{"formula": "TlGaSeTe", "sg": "P4mm, no. 99", "xc": "r2SCAN", "density [g/cm3]": 7.196, "mean nearest-neighbor separation [angstrom]": 3.069, "cell parameter a [angstrom]": 3.493, "c lattice constant [angstrom]": 9.092, "mean distance between the thallium site and the 13 closest atoms [angstrom]": 3.565}
{"formula": "Nb2Se5", "sg": "I4/mmm, no. 139", "case": "pressure: 7.5 GPa", "xc": "PBEsol", "density [g/cm3]": 5.708, "mean nearest-neighbor separation [angstrom]": 2.463, "mean distance between the selenium site and the 2 closest atoms [angstrom]": 2.468}
{"formula": "boron phosphide", "sg": "Fmm2, no. 42", "xc": "PBE+D3(BJ)", "density [g/cm3]": 2.189, "mean nearest-neighbor separation [angstrom]": 1.844, "cell parameter a [angstrom]": 3.201, "lattice parameter b [angstrom]": 7.165, "c lattice constant [angstrom]": 5.528, "d_min(B–any atom) [angstrom]": 1.844, "expt.": "BP (sphalerite, F-43m): density 2.9 g/cm³ (low-temperature form)"}
{"formula": "high-temperature clinoenstatite (MgSiO3)", "sg": "C2/c", "xc": "PBE", "density [g/cm3]": 2.991, "mean nearest-neighbor separation [angstrom]": 1.709, "cell parameter a [angstrom]": 10.18, "lattice parameter b [angstrom]": 8.847, "c lattice constant [angstrom]": 5.368, "angle β between the conventional lattice vectors a and c [degrees]": 112.7, "expt.": "MgSiO3 (enstatite, Pbca): density 3.194 g/cm³ (X-ray density)"}
{"formula": "GeBiSbSe4", "sg": "R3m, no. 160", "xc": "rev-vdW-DF2", "density [g/cm3]": 6.736, "mean nearest-neighbor separation [angstrom]": 2.804, "cell parameter a [angstrom]": 4.003, "c lattice constant [angstrom]": 38.34, "average distance from the Se site to its first coordination shell [angstrom]": 2.882}
{"formula": "A15 Nb3Al", "sg": "Pm-3n", "case": "+0.5% uniaxial strain along [110]", "xc": "PBE", "remark": "doubtful: the cells may differ in a second way, such as a distortion that only some of them made, so their differences needn't come from the stated change", "density [g/cm3]": 7.262, "mean nearest-neighbor separation [angstrom]": 2.660, "minimum first-shell coordination distance d_min of Nb [angstrom]": 2.583, "longest center-to-vertex distance in the Nb coordination polyhedron [angstrom]": 3.230, "mean transverse strain ε_trans [%]": -0.326, "expt.": "unstrained Nb3Al (Pm-3n): density 7.272 g/cm³ (X-ray)"}
{"formula": "Ge2Y2Te5", "sg": "P-3m1", "xc": "rev-vdW-DF2", "density [g/cm3]": 5.739, "mean nearest-neighbor separation [angstrom]": 2.991, "cell parameter a [angstrom]": 4.297, "c lattice constant [angstrom]": 17.39, "mean distance between the yttrium site and the 6 closest atoms [angstrom]": 3.087}
{"formula": "alpha-CsPbI3", "sg": "Pm-3m", "xc": "PBE", "density [g/cm3]": 4.554, "mean nearest-neighbor separation [angstrom]": 3.468, "cell parameter a [angstrom]": 6.405, "mean distance between the iodine site and the 2 closest atoms [angstrom]": 3.203, "expt.": "a = 6.289 Å (cubic perovskite)"}
{"formula": "WTiN2", "sg": "P-3m1, no. 164", "xc": "PBEsol", "density [g/cm3]": 11.13, "mean nearest-neighbor separation [angstrom]": 2.137, "cell parameter a [angstrom]": 2.829, "c lattice constant [angstrom]": 5.592, "mean distance between the titanium site and the 6 closest atoms [angstrom]": 2.125}
{"formula": "Lu3In2As5", "sg": "C2/m", "xc": "LDA", "density [g/cm3]": 8.485, "mean nearest-neighbor separation [angstrom]": 2.780, "cell parameter a [angstrom]": 13.14, "lattice parameter b [angstrom]": 3.979, "c lattice constant [angstrom]": 9.743, "angle β between the conventional lattice vectors a and c [degrees]": 119.8}
{"formula": "CuPt-type PtAg", "xc": "PBE", "density [g/cm3]": 15.34, "mean nearest-neighbor separation [angstrom]": 2.818, "cell parameter a [angstrom]": 2.818, "c lattice constant [angstrom]": 14.30, "mean distance between the silver site and the 12 closest atoms [angstrom]": 2.852}
{"formula": "purple plague (AuAl2)", "xc": "PBEsol", "density [g/cm3]": 7.715, "mean nearest-neighbor separation [angstrom]": 2.598, "cell parameter a [angstrom]": 6.000, "mean distance between the aluminum site and the 4 closest atoms [angstrom]": 2.598, "expt.": "density 7.71 g/cm³ (fcc, X-ray density from lattice constant), a = 6 Å (fluorite, 298 K)"}
{"formula": "PbSnAs2", "sg": "R3m, no. 160", "xc": "PBE+D3(BJ)", "density [g/cm3]": 5.852, "mean nearest-neighbor separation [angstrom]": 2.668, "cell parameter a [angstrom]": 4.177, "c lattice constant [angstrom]": 26.80, "average distance from the As site to its first coordination shell [angstrom]": 2.719}
{"formula": "Mg2Cd3O5", "sg": "R3m", "xc": "PBEsol", "density [g/cm3]": 5.353, "mean nearest-neighbor separation [angstrom]": 2.059, "cell parameter a [angstrom]": 3.412, "c lattice constant [angstrom]": 42.99, "mean distance between the cadmium site and the 4 closest atoms [angstrom]": 2.177}
{"formula": "zinc aluminum selenide", "sg": "Ama2, no. 40", "xc": "PBE", "density [g/cm3]": 4.143, "mean nearest-neighbor separation [angstrom]": 2.413, "cell parameter a [angstrom]": 7.957, "lattice parameter b [angstrom]": 7.955, "c lattice constant [angstrom]": 11.03, "expt.": "ZnAl2Se4 (I-4): density 4.37 g/cm³ (direct experimental density, not x-ray)"}
{"formula": "ordered HfS0.5Se1.5", "sg": "P3m1, no. 156", "xc": "PBE+D3(BJ)", "density [g/cm3]": 7.367, "mean nearest-neighbor separation [angstrom]": 2.626, "cell parameter a [angstrom]": 3.688, "c lattice constant [angstrom]": 23.96}
{"formula": "NbSSe", "sg": "P63mc, no. 186", "xc": "PBE+D3(BJ)", "density [g/cm3]": 5.631, "mean nearest-neighbor separation [angstrom]": 2.507, "cell parameter a [angstrom]": 3.361, "c lattice constant [angstrom]": 12.30, "mean distance between the niobium site and the 6 closest atoms [angstrom]": 2.531}
{"formula": "Pb3Zr2Se7", "sg": "I4/mmm", "xc": "PBEsol", "density [g/cm3]": 6.822, "mean nearest-neighbor separation [angstrom]": 2.708, "cell parameter a [angstrom]": 5.186, "c lattice constant [angstrom]": 24.56, "mean distance between the selenium site and the 2 closest atoms [angstrom]": 2.651}
{"formula": "Sr2TiSnO6", "sg": "Fm-3m, no. 225", "case": "uniaxial strain ε = +1% along [110]", "xc": "PBEsol", "density [g/cm3]": 5.748, "mean nearest-neighbor separation [angstrom]": 2.126, "minimum first-shell coordination distance d_min of O [angstrom]": 1.940, "longest center-to-vertex distance in the O coordination polyhedron [angstrom]": 2.040, "mean transverse strain ε_trans [%]": -0.255}
{"formula": "IrCoAl2", "sg": "P4/mmm, no. 123", "xc": "PBEsol", "density [g/cm3]": 10.20, "mean nearest-neighbor separation [angstrom]": 2.502, "cell parameter a [angstrom]": 2.925, "c lattice constant [angstrom]": 5.806, "mean distance between the iridium site and the 8 closest atoms [angstrom]": 2.579}
{"formula": "SnPb2CGe2", "sg": "I-4m2, no. 119", "xc": "PBEsol", "density [g/cm3]": 7.365, "mean nearest-neighbor separation [angstrom]": 2.507, "cell parameter a [angstrom]": 4.154, "c lattice constant [angstrom]": 18.04, "mean distance between the lead site and the 2 closest atoms [angstrom]": 2.402}
{"formula": "WReSe2Te2", "sg": "P-6m2, no. 187", "xc": "rev-vdW-DF2", "density [g/cm3]": 9.678, "mean nearest-neighbor separation [angstrom]": 2.639, "cell parameter a [angstrom]": 3.358, "c lattice constant [angstrom]": 13.76, "mean distance between the rhenium site and the 6 closest atoms [angstrom]": 2.719}
{"formula": "Ti4PdPt3Sn4", "sg": "P-43m, no. 215", "xc": "PBEsol", "density [g/cm3]": 9.699, "mean nearest-neighbor separation [angstrom]": 2.646, "cell parameter a [angstrom]": 6.149, "mean distance between the tin site and the 4 closest atoms [angstrom]": 2.663}
{"formula": "MgCaO2", "sg": "R-3m, no. 166", "xc": "PBEsol", "density [g/cm3]": 3.500, "mean nearest-neighbor separation [angstrom]": 2.219, "cell parameter a [angstrom]": 3.184, "c lattice constant [angstrom]": 15.62, "mean distance between the calcium site and the 6 closest atoms [angstrom]": 2.327}